Crystal & Symmetry & Case & Theory & Remark & Result \\
\hline
a-SiO₂ slab with 4.1 surface OH per nm² & - & reaction O-H* + Ru(acac)3 → O-Ru(acac)2* + Hacac (Ru(acac)3 = tris(acetylacetonato)ruthenium) at a full inhibitor layer of bis(dimethylamino)dimethylsilane (bound by SiMe2(NMe2)2 + H* → SiC4H12N* + C2H7N; 2.1 per nm²), less one molecule per cell,, surface cell area 1.45 nm², p = 10 Pa & transition-state theory on rev-vdW-DF2//r²SCAN+rVV10 & not checked against measurements; one patch of a glass that a learned potential made; the reference layer relaxed to a lower form; the slab has a lower form; with estimated vibrations & log10 of the net rate per site in s⁻¹ at 150 °C, for this reaction in the absence of competing ones -9.3; log10 of the net rate per site in s⁻¹ at 250 °C, for this reaction in the absence of competing ones -8.1; log10 of the net rate per site in s⁻¹ at 350 °C, for this reaction in the absence of competing ones -7.5 \\
GaInZnO₄ & R3m, #160 & Sc substitutional on Zn, ordered approximant, net defect charge +1 e & GGA-PBEsol & - & d(Sc–O) for the 3 closest O atoms 2.01 Å; Sc–O bond-stretching stiffness for each of the 3 O atoms closest to Sc 8.8 eV/Å²; Sc–O distance (4th nearest O atom) 2.01 Å; k_stretch(Sc–O) for the 4th nearest O 7.7 eV/Å²; Sc–O distance (5th nearest O atom) 2.31 Å; k_stretch(Sc–O) for the 5th nearest O 0.5 eV/Å² \\